First-principles data

At the r2SCAN+rVV10 with HSE06 band edges level, Sb2Te3 monolayer supported on Sn(101) (remark: this method failed a lab check: a barrier's change between two contacts, against spectra) shows a ΦBn of -0.0933 eV and a ΦBp of 0.827 eV.
At the r2SCAN+rVV10 with HSE06 band edges level, rock salt-type KBr(110) with a TiN(001) overlayer shows a ΦBn of 1.36 eV.
According to r2SCAN+rVV10 with HSE06 band edges, WS2 monolayer supported on TiN(100) (remark: this method failed a lab check: a barrier's change between two contacts, against spectra) has a ΦBn of 0.137 eV and a ΦBp of 1.93 eV.
At the r2SCAN+rVV10 with HSE06 band edges level, ZrS2 monolayer supported on Au(110) (remark: this method failed a lab check: a barrier's change between two contacts, against spectra) shows a ΦBn of 0.327 eV and a ΦBp of 1.66 eV.
According to r2SCAN+rVV10 with HSE06 band edges, C2/m CoGe(100) on R-3 CaPtF6(01-12) (remark: this method failed a lab check: a barrier's change between two metals on one substrate) has a ΦBn of 1.41 eV and a ΦBp of 3.23 eV.
At the r2SCAN+rVV10 with HSE06 band edges level, rock salt-type LiF(001) with a Ru(0001) overlayer shows a ΦBn of 6.69 eV.
According to r2SCAN+rVV10 with HSE06 band edges, Fm-3m Pt(100) on P4/nmm BiOBr(001) (remark: this method failed a lab check: a barrier's change between two metals on one substrate) has a ΦBn of -0.291 eV and a ΦBp of 3.09 eV.
At the r2SCAN+rVV10 with HSE06 band edges level, Pm-3n Mo3Ge(110) on Pnma ScAlO3(100) (remark: this method failed a lab check: a barrier's change between two metals on one substrate) shows a ΦBn of 2.32 eV and a ΦBp of 4.21 eV.
According to r2SCAN+rVV10 with HSE06 band edges, bcc K(111)/zircon-type GdVO4(100) (remark: this method failed a lab check: a barrier's change between two metals on one substrate; 4f levels left out) has a ΦBn of 0.332 eV and a ΦBp of 4.13 eV.
At the r2SCAN+rVV10 with HSE06 band edges level, P63/mmc Mg(0001) on P-3m1 La2O3(0001) (remark: this method failed a lab check: a barrier's change between two metals on one substrate) shows a ΦBn of 1.37 eV and a ΦBp of 3.91 eV.
According to r2SCAN+rVV10 with HSE06 band edges, antifluorite-type Na2O(111) with a Ru(0001) overlayer has a ΦBn of 2.56 eV.
At the r2SCAN+rVV10 with HSE06 band edges level, monoclinic Nb6C5(110)/orthorhombic Ag3PSe4(010) (remark: this method failed a lab check: a barrier's change between two metals on one substrate) shows a ΦBn of 0.266 eV and a ΦBp of 1.06 eV.
According to r2SCAN+rVV10 with HSE06 band edges, B-type pentoxide-type Ta2O5(110) with a Zn(0001) overlayer has a ΦBn of 1.54 eV.
According to r2SCAN+rVV10 with HSE06 band edges, marcasite-type CuSe2(101)/tetragonal InGaAs2(100) [zincblende (110)], fit 2 (remark: this method failed a lab check: a barrier's change between two metals on one substrate) has a ΦBn of 0.204 eV and a ΦBp of 0.355 eV.
According to r2SCAN+rVV10 with HSE06 band edges, Cmcm HfSi2(010) on P63mc AlN(11-20) (remark: this method failed a lab check: a barrier's change between two metals on one substrate) has a ΦBn of 2.18 eV and a ΦBp of 3.46 eV.
At the r2SCAN+rVV10 with HSE06 band edges level, Pm-3m SrTl(110) on R3m BaTiO3(11-20) (remark: this method failed a lab check: a barrier's change between two metals on one substrate) shows a ΦBn of 0.226 eV and a ΦBp of 3.44 eV.
At the r2SCAN+rVV10 with HSE06 band edges level, α-Ga(111)/rhombohedral LaCuO2(11-20) (remark: this method failed a lab check: a barrier's change between two metals on one substrate) shows a ΦBn of 1.27 eV and a ΦBp of 2.54 eV.
According to r2SCAN+rVV10 with HSE06 band edges, face-centered cubic Ag(100)/rhombohedral NaYS2(10-14) (remark: this method failed a lab check: a barrier's change between two metals on one substrate) has a ΦBn of 0.733 eV and a ΦBp of 2.45 eV.
At the r2SCAN+rVV10 with HSE06 band edges level, L12 NbIr3(111)/rhombohedral MgPSe3(0001) (remark: this method failed a lab check: a barrier's change between two metals on one substrate) shows a ΦBn of 1.54 eV and a ΦBp of 1.46 eV.
According to r2SCAN+rVV10 with HSE06 band edges, cubic TiRu(110)/cubic SiGe(110) (remark: this method failed a lab check: a barrier's change between two metals on one substrate) has a ΦBn of 0.664 eV and a ΦBp of 0.344 eV.
According to r2SCAN+rVV10 with HSE06 band edges, scheelite-type PbWO4(101) with a CuPd(110) overlayer has a ΦBn of 2.29 eV.
According to r2SCAN+rVV10 with HSE06 band edges, β′-NbRu(101)/half-Heusler YNiSb(110) (remark: this method failed a lab check: a barrier's change between two metals on one substrate) has a ΦBn of -0.0156 eV and a ΦBp of 0.416 eV.
At the r2SCAN+rVV10 with HSE06 band edges level, hexagonal Zr3Al3C5(0001)/orthorhombic SrBi2Ta2O9(100), fit 2 (remark: this method failed a lab check: a barrier's change between two metals on one substrate) shows a ΦBn of 0.857 eV and a ΦBp of 2.88 eV.
According to r2SCAN+rVV10 with HSE06 band edges, Fm-3m NbN(100) on P4/nmm PrOCl(001) (remark: this method failed a lab check: a barrier's change between two metals on one substrate; 4f levels left out) has a ΦBn of 1.11 eV and a ΦBp of 4.79 eV.